Computed values

r²SCAN+rVV10 run on α-cristobalite SiO2(101) with 4.9 single silanols per nm², band of the Si-O stretch of OH bonded to In and Si (one mode per cell) at the reacting site after the step O-H* + InMe3 → O-InMe2* + CH4, 1.6 nm² cell (remark: not checked against measurements; the product may have lower forms) finished: out-of-plane IR intensity per cell = 59 km/mol
DFT-PBEsol run on H-saturated Si(100)-2×1 (two H per dimer, one on each Si), band of the C-H stretch of CH2 bonded to C and N (the highest in wavenumber of 4 such; one mode per cell) at the reacting site after the step Si-H* + Hf(NEt2)4 → Si-Hf(NEt2)3* + HNEt2, cell area 1.2 nm² (remark: not checked against measurements; the product may have lower forms; rough, from few k-points) finished: sum of the two in-plane components of the infrared intensity per cell = 5.2 km/mol
DFT-PBEsol run on (0001)-oriented β-Si₃N₄ with 6.0 OH and 6.0 NH surface species per nm², band of the symmetric Hf-Cl stretch of Cl bonded to Hf (one mode per cell) at the reacting site after the step O-H* + HfCl4 → O-HfCl3* + HCl, cell area 1.5 nm² (remark: not checked against measurements; the product may have lower forms; less sure, as it couples to atoms that were held) finished: out-of-plane IR intensity per cell = 5.6 km/mol